amorphous SiO2 surface with 4.1 OH groups per nm², band of the antisymmetric C-H stretch of CH2 bonded to C and N (mixed with the antisymmetric C-H stretch of CH3 bonded to N; one mode per cell) at the reacting site after the step (O)2Hf(NEtMe)2* + H2O → (O)2Hf(NEtMe)(OH)* + HNEtMe (earlier: Hf(NEtMe)4 binds at O-H and loses NEtMe as HNEtMe, then the grafted group loses NEtMe as HNEtMe to another O-H), A_cell = 1.5 nm²; rev-vdW-DF2 (remark: one small patch, and a learned potential made the glass; the product may have lower forms); mean bond distance of the stretching bonds 1.108 Å